formula	case	theory	remark	result
amorphous SiO2 with 4.1 OH per nm²	band of the torsion of OH bonded to Si (one mode per cell) at the reacting site before the step O-H* + O-MoOCl3* → (O)2MoOCl2* + HCl (earlier: MoOCl4 binds at O-H and loses Cl as HCl), 1.5 nm² cell	r²SCAN+rVV10	such values missed their lab check in r2SCAN+rVV10; one small patch, and a learned potential made the glass; less sure, as it couples to atoms that were held	harmonic vibrational frequency 527 cm-1; harmonic band position after H → D exchange 393 cm-1
gaseous Ti(NHMe)(NMe2)3⁺	doublet, cation of: tris(dimethylamido)(methylamido)titanium	ωB97X-D3(BJ)	-	shortest Ti–N bond length (central atom to ligand) 1.846 angstrom; longest Ti–N distance from the central atom to a ligand 2.119 angstrom; minimum N-Ti-N angle 103 degrees; maximum N–Ti–N valence angle 115 degrees
6-cation-layer free-standing (100) slab of α-PbO2-structured TiO2 (Pbcn)	indexed with a = 4.5 Å, b = 5.5 Å, c = 4.9 Å, coverage of 1 HF per 27 Å² on each surface	LDA on r²SCAN+rVV10 geometries	not checked against measurements; these methods wrongly put other TiO2 phases below rutile	total energy minus the energies of bulk rutile (P42/mnm) and isolated HF at 0 K 43.3 meV per cation; E_rel of the parent bulk (ref. bulk rutile, P42/mnm) -28.2 meV per cation
uncovered (111) face of platinum	surface Pt atom (bonded to 9 Pt, and to Ta of the adsorbate; 0.1 Å above the adsorbate-free surface's top heavy atom; one of 2 alike) beside the adsorbed product of the step TaCl5 → TaCl4* + Cl*, adsorption density 0.94 nm⁻²	r²SCAN ΔSCF on r²SCAN+rVV10 geometries	its lab check passed, but had no case like this; the program warned about the relaxation's electronic state; the product may have lower forms	BE(Pt 4f7/2) relative to the Fermi edge with single-line experimental calibration 71.26 eV; Pt 4f7/2 BE shift from the substrate signal 0.19 eV; initial-state term of ΔEB(Pt 4f7/2) relative to the substrate line -0.17 eV; final-state component of the Pt 4f7/2 CLS (referenced to the substrate line) 0.36 eV
hydroxyl-terminated wurtzite ZnO(0001) with bridging OH at a surface density of 5.6 nm⁻²	surface O atom (bonded to 2 Zn, and to Zn of the adsorbate; 0.2 Å above the adsorbate-free surface's top heavy atom) beside the adsorbed product of the step O-ZnMe* + H2O → O-Zn(OH)* + CH4 (earlier: ZnMe2 binds at O-H and loses Me as CH4), adsorption density 0.92 nm⁻²	r²SCAN ΔSCF on r²SCAN+rVV10 geometries	its lab check passed, but had no case like this; the slab has an unscreened polarization field; the slab's own field lowers the top's lines by roughly 0.2 eV against the substrate's; the product may have lower forms	O 1s BE (vs. E_vac of the adsorbate-free surface, one-point calibration to experiment) 532.55 eV; O 1s BE shift from the substrate signal -0.73 eV; initial-state term of ΔEB(O 1s) relative to the substrate line -0.63 eV
LiF(100)	ligand transfer F* + SiHCl(CH3)2 → H* + SiFCl(CH3)2, which hands H to a top Li atom (originally bonded to 5 F), 1.18 nm² cell	RPBE//r²SCAN+rVV10	not checked against measurements	E_ads before reaction (negative = bound) 0.24 eV; reaction energy with the surface in its lowest-energy configuration found, separated reactants to separated products 1.15 eV
rutile SnO2	point defect N_O, charge -1, C2v symmetry, local vibrational mode: the only one, mainly a stretch of Sn-N	DFT (r2SCAN)	its lab check passed, but had no case like this	isotopic shift in harmonic frequency on replacing the defect's ¹⁴N with ¹⁵N -25.0 cm-1; ¹⁶O → ¹⁸O isotope shift of the harmonic frequency for a nearby O atom -3.1 cm-1
non-crystalline In-Ga oxide of metal composition In:Ga = 1:2	O atom (bonded to 2 In and 1 Ga; 1.65 Å from the defect) at interstitial H (charge +1; as a hydroxyl; nearest metals Ga at 2.3 Å, Ga at 2.4 Å, In at 2.5 Å, Ga at 3.0 Å and In at 3.0 Å)	DFT (r2SCAN)	not checked against measurements; a learned potential made the glass; without the cell's charged background, about 0.2 eV higher per unit of positive charge; with the core hole its sign may differ	initial-state contribution to the O 1s binding energy shift from the average over O atoms in the defect-free film -0.34 eV; initial-state O 1s core-level binding energy shift relative to the same atom in the defect-free structure 0.33 eV